crystal	symmetry	system	functional	remark	result
Mg4PtPdGe2	P-6m2	-	r2SCAN+SOC	-	volume 17.7 Å³ per atom
CuGaZn	P4/nmm	-	PBEsol	-	bulk modulus 94 GPa
Lu4PAsBiSb	P2/m	-	PBEsol	-	elastic Debye temperature 249.2 K
TeS2	C2	-	HSE06+D3	-	lattice constant a 8.436 Å; lattice constant b 4.362 Å; lattice constant c 4.814 Å; density 3.595 g/cm³; mean distance to the nearest neighbour 2.176 Å; β of the conventional cell 90.38 °
NiBi2	C2/m	-	HSE06	-	density of states within about 0.2 eV of the Fermi level 0.369 states/eV per atom
Ga2Se5	I4/m	-	rSCAN	-	electron effective mass 0.25 electron masses
TiTaNb4N6	P-6m2	-	PBEsol	without LO-TO splitting	highest zone-center phonon 674 cm⁻¹
InCrO2	R-3m	under biaxial strain of +0.5% in the (11-20) plane	r²SCAN	-	density of states within about 0.2 eV of the Fermi level 0.021 states/eV per atom; spin polarisation near the Fermi level -1.46 %; largest spin moment on one atom 2.604 μB; energy relative to the unstrained cell 0.723 meV/atom; mean in-plane stress, positive in tension 1.802 GPa
strontium peroxide (SrO2)	Cmcm	lattice fixed to that of CaO2	r2SCAN0	-	computed smallest direct gap 6.254 eV
Cu2ZnGeTe4	I-42m	-3% uniaxial strain along [110]	PBEsol	-	computed band gap 0.00 eV
AgTlSnCl5F	P1	-	LDA	-	volume 24.3 Å³ per atom
Pb4S2SeTe	P4mm	+1.5% uniaxial strain along [100]	HISS+SOC	doubtful: the k-points may have missed a band edge, or a crossing of bands	computed band gap 0.18 eV